{"formula": "OsAl", "sg": "Pm-3m, No. 221", "case": "free-standing 0.42 nm thick (110) film, 2 atomic layers thick, [001] transport direction, T = 300 K", "xc": "PBEsol on rescaled r2SCAN geometries", "remark": "not checked against measurements", "ballistic electrical conductance per unit transverse length [G₀/nm]": 8.24, "area-normalized ballistic conductance [×10¹⁵ S/m²]": 1.51, "ballistic G/A as a fraction of the bulk value": 1.19, "bulk-normalized conductivity (CRTA, same τ as bulk)": 0.916}
{"formula": "TiSi2", "sg": "Fddd", "case": "free-standing 0.62 nm thick (010) film, with a the shortest axis and c the longest, 9 atomic layers, both faces Si-terminated and cut 0.72 Å above the next Ti layer, with 4.9 O atoms/nm² adsorbed in an ordered layer on the top face, 300 K, current along [10-1]", "xc": "RPBE on rescaled r2SCAN geometries", "remark": "not checked against measurements; very sensitive to the Fermi level", "ballistic electrical conductance per unit transverse length [G₀/nm]": 1.69, "area-normalized ballistic conductance [×10¹⁵ S/m²]": 0.210, "ballistic G/A as a fraction of the bulk value": 0.365, "bulk-normalized conductivity (CRTA, same τ as bulk)": 0.110, "ballistic conductance relative to the clean film along the same crystal direction": 0.464}
{"formula": "CoSi", "sg": "P213, No. 198", "case": "free-standing 3.07 nm thick (100) film, thickness: 56 atomic layers, termination on both faces: Co/Si cut 1.32 Å above the next Co/Si layer, temperature: 300 K, current direction: less conductive in-plane <100>", "xc": "RPBE on rescaled r2SCAN geometries", "remark": "not checked against measurements; functionals differ widely on its moments; very sensitive to the Fermi level", "ballistic conductance per unit width at E − EF = -0.2 eV [G₀/nm]": 10.9, "ballistic conductance per unit width at E − EF = -0.1 eV [G₀/nm]": 7.55, "ballistic conductance per unit width at E − EF = +0.1 eV [G₀/nm]": 5.44, "ballistic conductance per unit width at E − EF = +0.2 eV [G₀/nm]": 6.06}
{"formula": "Ta2Si", "sg": "I4/mcm", "case": "free-standing 0.39 nm thick (101) film, 6 atomic layers, both faces Ta-terminated and cut 0.34 Å above the next Si layer, 300 K, current along [1-1-1]", "xc": "r²SCAN", "remark": "not checked against measurements", "ballistic electrical conductance per unit transverse length [G₀/nm]": 2.34, "area-normalized ballistic conductance [×10¹⁵ S/m²]": 0.463, "ballistic G/A as a fraction of the bulk value": 1.01, "bulk-normalized conductivity (CRTA, same τ as bulk)": 0.697}
{"formula": "Co", "sg": "P63/mmc, No. 194", "case": "free-standing 2.98 nm thick (10-10) film, thickness 28 atomic layers, two Co-terminated surfaces, each cut 0.71 Å above the underlying layer, T = 300 K, I ∥ [1-210]", "xc": "r2SCAN on rescaled PBEsol geometries", "remark": "not checked against measurements; a lower magnetic state may have been missed", "ballistic electrical conductance per unit transverse length [G₀/nm]": 41.6, "area-normalized ballistic conductance [×10¹⁵ S/m²]": 1.07, "ballistic G/A as a fraction of the bulk value": 1.01, "bulk-normalized conductivity (CRTA, same τ as bulk)": 1.01, "ratio of majority-spin to total ballistic conductance [%]": 52}
{"formula": "OsSi", "sg": "Pm-3m", "case": "free-standing 0.83 nm thick (110) film, 4 atomic layers, 300 K, current along [1-10]", "xc": "PBEsol on rescaled r2SCAN geometries", "remark": "not checked against measurements", "ballistic electrical conductance per unit transverse length [G₀/nm]": 6.79, "area-normalized ballistic conductance [×10¹⁵ S/m²]": 0.633, "ballistic G/A as a fraction of the bulk value": 1.35, "bulk-normalized conductivity (CRTA, same τ as bulk)": 0.761}
{"formula": "TaN", "sg": "Fm-3m, No. 225", "case": "free-standing 3.08 nm thick (100) film, 14 atomic layers thick, [011] transport direction, T = 300 K", "xc": "PBEsol + non-self-consistent spin-orbit coupling on rescaled r2SCAN geometries", "remark": "not checked against measurements; partly reconstructed from the ideal cut", "ballistic electrical conductance per unit transverse length [G₀/nm]": 55.4, "area-normalized ballistic conductance [×10¹⁵ S/m²]": 1.40, "ballistic G/A as a fraction of the bulk value": 0.890, "bulk-normalized conductivity (CRTA, same τ as bulk)": 0.746}
{"formula": "Pd2Si", "sg": "P-62m, No. 189", "case": "free-standing 0.19 nm thick (0001) film, 1-atomic-layer film, top and bottom Pd/Si-terminated, cut placed 1.75 Å above the next Pd/Si plane, 300 K, transport direction [1-100]", "xc": "PBEsol + non-self-consistent spin-orbit coupling on rescaled r2SCAN geometries", "remark": "not checked against measurements", "ballistic conductance per unit width at E − EF = +0.1 eV [G₀/nm]": 3.58}
{"formula": "Ru2Si", "sg": "Pnma, No. 62", "case": "free-standing 0.7 nm thick (100) film, [001] transport at 300 K, 16 atomic layers, two Ru-terminated surfaces with an as-cut outer Ru–Si interlayer distance of 0.18 Å", "xc": "RPBE on rescaled r2SCAN geometries", "remark": "not checked against measurements; functionals differ widely on its moments", "ballistic conductance per unit width at E − EF = -0.2 eV [G₀/nm]": 3.65, "ballistic conductance per unit width at E − EF = -0.1 eV [G₀/nm]": 2.74, "ballistic conductance per unit width at E − EF = +0.1 eV [G₀/nm]": 3.61, "ballistic conductance per unit width at E − EF = +0.2 eV [G₀/nm]": 2.75}
{"formula": "Ta2N", "sg": "P-3m1, No. 164", "case": "free-standing 1.96 nm thick (0001) film, [1-100] transport at 300 K, 12 atomic layers, two Ta-terminated surfaces with an as-cut outer Ta–N interlayer distance of 1.26 Å", "xc": "PBEsol + non-self-consistent spin-orbit coupling on rescaled r2SCAN geometries", "remark": "not checked against measurements", "ballistic conductance per unit width at E − EF = -0.2 eV [G₀/nm]": 15.5, "ballistic conductance per unit width at E − EF = -0.1 eV [G₀/nm]": 15.2, "ballistic conductance per unit width at E − EF = +0.1 eV [G₀/nm]": 13.9, "ballistic conductance per unit width at E − EF = +0.2 eV [G₀/nm]": 14.2}
{"formula": "NbP", "sg": "I41md, No. 109", "case": "free-standing 0.67 nm thick (100) film, slab of 4 atomic layers, ordered F adlayer (2.6 atoms/nm²) on the top surface, 300 K, transport along [010]", "xc": "RPBE on rescaled r2SCAN geometries", "remark": "not checked against measurements", "ballistic electrical conductance per unit transverse length [G₀/nm]": 3.12, "area-normalized ballistic conductance [×10¹⁵ S/m²]": 0.359, "ballistic G/A as a fraction of the bulk value": 5.79, "bulk-normalized conductivity (CRTA, same τ as bulk)": 3.07, "ballistic conductance relative to the clean film along the same crystal direction": 0.763}
{"formula": "MoP", "sg": "P-6m2", "case": "free-standing 3.02 nm thick (0001) film, 19 atomic layers, both faces Mo-terminated, with 5.5 H atoms/nm² adsorbed in an ordered layer on the top face, 300 K, current along [1-100]", "xc": "PBEsol + non-self-consistent spin-orbit coupling on rescaled r2SCAN geometries", "remark": "not checked against measurements", "ballistic electrical conductance per unit transverse length [G₀/nm]": 22.2, "area-normalized ballistic conductance [×10¹⁵ S/m²]": 0.573, "ballistic G/A as a fraction of the bulk value": 0.925, "bulk-normalized conductivity (CRTA, same τ as bulk)": 0.620, "ballistic conductance relative to the clean film along the same crystal direction": 0.922}
{"formula": "NbSi2", "sg": "P6222, No. 180", "case": "free-standing 2.2 nm thick (0001) film, 10 atomic layers thick, [10-10] transport direction, T = 300 K", "xc": "RPBE on rescaled r2SCAN geometries", "remark": "not checked against measurements", "ballistic conductance per unit width at E − EF = -0.2 eV [G₀/nm]": 10.3, "ballistic conductance per unit width at E − EF = -0.1 eV [G₀/nm]": 10.7, "ballistic conductance per unit width at E − EF = +0.1 eV [G₀/nm]": 10.2, "ballistic conductance per unit width at E − EF = +0.2 eV [G₀/nm]": 9.26}